Calculated properties

An ordered alloy with Ir on 1 of 8 Ti sites in TiN [Fm-3m] (neutral Ti7IrN8 cell of symmetry Fm-3m, in tension along [100], other stresses relaxed) was studied in r2SCAN, where its strain energy (at 12.5% tensile strain) equals 60.0 meV/atom, its strain energy (at 15% tensile strain) equals 86.3 meV/atom, its strain energy (at 17.5% tensile strain) equals 116.7 meV/atom, its strain energy (at 20% tensile strain) equals 149.9 meV/atom, its strain energy (at 22.5% tensile strain) equals 184.4 meV/atom and its strain energy (at 25% tensile strain) equals 219.0 meV/atom.
Within PBEsol, silver atoms randomly occupying nickel lattice sites in NiSi [Pnma] (3.1 per 100 lattice sites, or 6% of the Ni sites) is found to have a shortest distance from Ag to the nearest Ag of 2.71 Å, a shortest distance from Ag to the nearest Ni of 2.62 Å, a shortest distance from Ag to the nearest Si of 2.37 Å, a shortest distance from Ni to the nearest Ni of 2.55 Å, a shortest distance from Ni to the nearest Si of 2.17 Å and a shortest distance from Si to the nearest Si of 2.47 Å.
A C atom (bonded to 2 H and 2 C; one of 2 alike) of intact adsorbed BuSH on clean anatase-TiO2(101) slab (coverage 0.86 per nm²) was studied in HSE06 ΔSCF on r2SCAN+rVV10 geometries (remark: its lab check passed, but had no case like this), where its core-level C 1s binding energy (from the vacuum level of the adsorbate-free surface, calibrated to one measured line) equals 290.28 eV.
The recoil ejection of OSiF2(OH) from the surface of α-cristobalite SiO2(101) with 4.9 F per nm², after adding 3.7 HF per nm² (kick along the outward normal to the group OSiF2(OH) as a whole, which has 1 O-Si bond to the surface and whose O lies 2.60 Å below the highest atom, 1.63 nm² cell at 0 K, one trajectory after a recoil of 12.48 eV) was studied in r2SCAN molecular dynamics, where its gain in potential energy (at 11.8 fs) equals 1.47 eV, its gain in potential energy (at 22.3 fs) equals 3.08 eV, its gain in potential energy (at 36.19 fs) equals 5.44 eV, its gain in potential energy (at 53.39 fs) equals 8.20 eV, its gain in potential energy (at 80.6 fs) equals 8.77 eV and its gain in potential energy (at 116.47 fs) equals 8.82 eV.
A pair made of C substituting for O and Sr substituting for Hf in ferroelectric orthorhombic HfO2 (in its lowest form at each charge) was studied in HSE06 (remark: the supercell may bias an open shell's anisotropy; not checked against measurements), where its change in formation energy at a hydrostatic volume change of -1.5% (charge -1, Fermi level at the valence band top) equals 353 meV, its change in formation energy at a hydrostatic volume change of +1.5% (charge -1, Fermi level at the valence band top) equals -342 meV, its change in formation energy at -2% biaxial strain in the (001) plane (charge -1, Fermi level at the valence band top) equals 453 meV, its change in formation energy at +2% biaxial strain in the (001) plane (charge -1, Fermi level at the valence band top) equals -458 meV, its change in formation energy at -1% strain under uniaxial stress along [100] (charge -1, Fermi level at the valence band top) equals 80 meV and its change in formation energy at +1% strain under uniaxial stress along [100] (charge -1, Fermi level at the valence band top) equals -78 meV.
Within r2SCAN+rVV10//rev-vdW-DF2, the reaction Mo(N(CH3)2)4* → Mo(CH3NCH2)(N(CH3)2)3* + H* on Si-terminated tetragonal MoSi2(112) (remark: the same calculation in rev-vdW-DF2 missed its lab check) is found to have an energy of the transition state relative to the gas-phase reactant of -2.22 eV.
a suspended 6-cation-layer-thick TiO2 membrane cut parallel to the (101) plane of anatase (I41/amd) (2×1 cell, bare, doped with 2 Ga for Ti and 1 O vacancy per 39 Å² cell, dopants in the second cation layer) was studied in one-shot HSE06 on r2SCAN+rVV10 orbitals and geometries (remark: the same calculation in r2SCAN+rVV10 missed its lab check), where its segregation energy from the film's middle (negative if favorable) equals -0.002 eV per Ga.
Within RPBE on r2SCAN geometries, the recoil ejection of H from the surface of initially adsorbate-free Mo(110) slab with H added at an areal density of 28.6 nm⁻² (kick along the outward normal to the H atom, which has 1 H-Mo bond to the surface and is outermost, 0.84 nm² cell at 0 K) (remark: the same calculation in r2SCAN missed its lab check on differences between elements' cohesive energies) is found to have a frozen-atom removal energy (to take neutral H far away with every atom frozen) of 2.57 eV.
A pair made of Zr substituting for Y and an O-site vacancy in C-type Y2O3 (charge 0, spin 1/2, on the Y site with 6 O at a mean 2.28 Å, about C1 symmetry) was studied in PBEsol on HSE06 geometries, where its net spin on all the O atoms equals 0.33 electrons, its net spin on all the Y atoms equals 0.50 electrons and its net spin on all the Zr atoms equals 0.17 electrons.
RuSi [Pm-3m] (in uniaxial strain normal to (111), lateral lattice held) was studied in r2SCAN (remark: past the first instability in r2SCAN), where its volume change (at 27% tensile strain) equals 27.0 %, its volume change (at 30% tensile strain) equals 30.0 %, its volume change (at 33% tensile strain) equals 33.0 %, its volume change (at 36% tensile strain) equals 36.0 %, its volume change (at 39% tensile strain) equals 39.0 % and its volume change (at 42% tensile strain) equals 42.0 %.
Within ωB97M-V/SMD//B3LYP-D4, the wet-etch step in which aqueous H2O2 breaks the In-O bond of the In2O3 cluster model InF2(H2O)-OIn(OH)2(H2O) while keeping its own O-O bond (3 further explicit waters, etchant at 1 mol/L, a path on which the metal first binds the new group) (remark: this method missed its lab check; includes the metal's uptake of water; the metal may hold too few waters; forms with a further bridge, which can be much lower, were left out) is found to have an electronic energy of the reactant complex relative to the separated reactants of -150.5 kJ/mol, an electronic energy of the first transition state relative to the separated reactants (In-O forms) of -120.0 kJ/mol, an electronic energy of the first intermediate relative to the separated reactants (with the bond whole and a new group other than water on the metal) of -143.3 kJ/mol, an electronic energy of the second transition state relative to the separated reactants (H transfer) of -126.6 kJ/mol, an electronic energy of the second intermediate relative to the separated reactants (with the bond whole and a new group other than water on the metal) of -142.0 kJ/mol and an electronic energy of the product complex relative to the separated reactants of -120.4 kJ/mol.
Within r2SCAN+rVV10, (-111) surface of hydroxylated monoclinic ZrO2, 4.5 bridging OH groups per nm², following adsorption of 0.8 HCl per nm² (1.33 nm² cell) (remark: a rebuilt layer, which a real surface needn't reach) is found to have a shift of the vacuum level from the unmodified surface (against the potential deep in the slab) of 0.25 eV.
Within r2SCAN on HSE06 geometries, a pair made of N substituting for O and N substituting for O in InGaZnO4 [P2/m] (Ga and Zn ordered in rows, charge +2, spin 1, on the O site with 2 Ga and 2 Zn at a mean 1.99 Å and the O site with 3 In and 1 Zn at a mean 2.12 Å, about C1 symmetry, nucleus: In with 5 O at 2.08 to 2.31 Å and 1 N at 2.22 Å, 2.22 Å from the atom with the most spin) (remark: the ground state is unsure) is found to have a quadrupole coupling eQVzz/h of ¹¹⁵In of 148 MHz and a net spin on the atom (in its Voronoi cell) of 0.038 electrons.
Within HSE06//r2SCAN+rVV10, H-passivated 4H-SiC(0001), one H per surface Si, after H→I exchange of 3.1 atoms per nm² (0.98 nm² cell) (remark: on the hexagonally stacked one of this polytype's two terraces; r2SCAN+rVV10 missed its lab check on level shifts) is found to have a highest occupied level of the slab's upper half (relative to vacuum) of -7.07 eV and a lowest unoccupied level of the slab's upper half (relative to vacuum) of -3.42 eV.
Within RPBE//rev-vdW-DF2, the elementary step Al(CH3)2Cl* → Al(CH3)2* + Cl* on Al3Sc(111) (Al/Sc termination, Br precoverage 7.7 nm⁻²) (1.16 nm² cell) (remark: the saddle has no imaginary mode on a rigid slab; any barrier to entering the layer is left out; the saddle is mainly another motion than the bond's breaking) is found to have an energy of the transition state relative to the gas-phase reactant of 1.81 eV.
the bimolecular gas-phase exchange IrCl(CO)3 + Si2H6 → IrH(CO)3 + SiH3SiH2Cl was studied in PBE0-D3(BJ)//ωB97X-D3(BJ) (remark: not checked against measurements), where its reaction enthalpy at 298 K equals -18.1 kJ/mol.